{"formula": "CaCdAsH", "sg": "No. 186", "xc": "PBEsol+D3(BJ)-ATM", "average volume per atom [Å^3/atom]": 18.7}
{"formula": "BiAsOS2", "sg": "No. 46", "xc": "DFT (PBEsol)", "m_h* (harmonic average over directions) [m₀]": 0.683}
{"formula": "FeNiP", "sg": "P-62m", "case": "+5.4% shear strain between [11-20] and [0001]", "xc": "r2SCAN+rVV10", "magnetization M [μ_B/atom]": 0.72}
{"formula": "La2TlTe", "sg": "No. 63", "xc": "DFT (PBEsol)", "remark": "without LO-TO splitting", "highest-frequency Γ mode without LO–TO splitting [cm-1]": 148}
{"formula": "Ba2CaMgN8", "sg": "No. 5", "xc": "TPSS", "density of states N(E) averaged over approximately E_F ± 0.4 eV [states/eV per atom]": 0.498}
{"formula": "LaZnAl", "sg": "No. 46", "xc": "HSE06 hybrid DFT", "computed band gap E_g [eV]": 0.00}
{"formula": "Y6InBiO2", "sg": "Fm-3m", "xc": "DFT (PBEsol)", "computed band gap E_g [eV]": 0.00}
{"formula": "AgInSTe", "sg": "I212121", "xc": "GW (G0W0@PBEsol)", "computed band gap E_g [eV]": 0.76}
{"formula": "SrCr2C2", "sg": "No. 139", "case": "+1% biaxial strain in the (001) plane", "xc": "HSE06 hybrid DFT", "magnetization M [μ_B/atom]": 0.97}
{"formula": "KPdO6Br", "sg": "No. 149", "xc": "r2SCAN meta-GGA", "ε(0)": 8.3}
{"formula": "CdZnSnSe4", "sg": "I-4", "case": "+2% biaxial strain in the (001) plane, other dimensions held", "xc": "DFT (PBEsol)", "strain energy per atom [meV/atom]": 4.582, "average in-plane stress (tensile positive) [GPa]": 1.325}
{"formula": "Li3AgBr3I", "sg": "No. 8", "xc": "r2SCAN+SOC", "average volume per atom [Å^3/atom]": 27.9}
{"formula": "Ge6SSeTe4", "sg": "No. 156", "case": "-3% biaxial strain in the (0001) plane", "xc": "r2SCAN+rVV10", "strain energy per atom [meV/atom]": 14.46, "average in-plane stress (tensile positive) [GPa]": -2.855}
{"formula": "NiGeO3", "sg": "No. 148", "xc": "rigid-ion Morse (force field)", "frequency of the lowest Γ-point optical mode (negative values denote imaginary frequencies) [cm-1]": 169.2}
{"formula": "MgMo2O4", "sg": "Fd-3m", "xc": "HSE06 hybrid DFT", "frequency of the lowest Γ-point optical mode (negative values denote imaginary frequencies) [cm-1]": -719.0}
{"formula": "Lu2ZrInO", "sg": "No. 123", "case": "on the lattice of Y2ZrInO", "xc": "r2SCAN meta-GGA", "mean NN distance [Å]": 2.503, "⟨d⟩ from the Lu site to its 2 NNs [Å]": 2.419}